Simulation summary

Q: What does optB88-vdW//rev-vdW-DF2 give for the reaction of Rh(CH2CHCH2)3 vapor with 9 equiv of O2 gas yielding solid rhodium, 9 equiv of CO2 gas and 15/2 equiv of H2 gas (remark: this method missed its lab check, putting depositions too far uphill)?
A: The electronic energy of reaction is -36.45 eV, the reaction free energy ΔG(T = 200 °C, pi = 1 bar for each gas) is -40.92 eV, the reaction free energy ΔG(T = 300 °C, pi = 1 bar for each gas) is -41.64 eV and the reaction free energy ΔG(T = 400 °C, pi = 1 bar for each gas) is -42.37 eV.

Task: estimate the r2SCAN+rVV10//rev-vdW-DF2 result for the reaction Ru(dmpd)2(g) + 7 HCHO(g) → Ru(s) + 7 C2H2(g) + 7 CO(g) + 11 H2(g) (dmpd: 2,4-dimethylpentadienyl) (remark: this method missed its lab check, putting depositions too far uphill).
Answer: electronic energy of reaction 21.97 eV, reaction free energy ΔG(T = 200 °C, pi = 1 bar for each gas) 7.77 eV, reaction free energy ΔG(T = 300 °C, pi = 1 bar for each gas) 5.37 eV and reaction free energy ΔG(T = 400 °C, pi = 1 bar for each gas) 2.93 eV

Task: estimate the optB88-vdW//rev-vdW-DF2 result for the reaction Ir(acac)(CO)2(g) + 27/2 H2O2(g) → Ir(s) + 7 CO2(g) + 17 H2O(g) (acac: acetylacetonate) (remark: this method missed its lab check, putting depositions too far uphill).
Answer: electronic energy of reaction -42.05 eV, reaction free energy ΔG(T = 200 °C, pi = 1 bar for each gas) -48.33 eV, reaction free energy ΔG(T = 300 °C, pi = 1 bar for each gas) -49.57 eV and reaction free energy ΔG(T = 400 °C, pi = 1 bar for each gas) -50.78 eV

Q: What does RPBE//rev-vdW-DF2 give for the reaction MoO2(acac)2(g) + 3 H2O(g) → Mo(s) + 1/2 C2H4(g) + 9 HCHO(g) (acac: acetylacetonate) (remark: this method missed its lab check, putting depositions too far uphill)?
A: The electronic energy of reaction is 10.27 eV, the reaction free energy ΔG(T = 200 °C, pi = 1 bar for each gas) is 5.14 eV, the reaction free energy ΔG(T = 300 °C, pi = 1 bar for each gas) is 4.24 eV and the reaction free energy ΔG(T = 400 °C, pi = 1 bar for each gas) is 3.34 eV.